{"compound": "titanium palladium germanide (TiPdGe)", "space_group": "P-62m, no. 189", "system": "-2% biaxial strain in the (0001) plane", "method": "GGA-PBEsol", "out-of-plane strain normal to (0001) [%]": 2.561}
{"compound": "Na4SSe", "space_group": "P4/mmm, no. 123", "system": "+2% biaxial strain in the (001) plane", "method": "r²SCAN+D3(BJ)", "electron effective mass m* [m_e]": 0.29}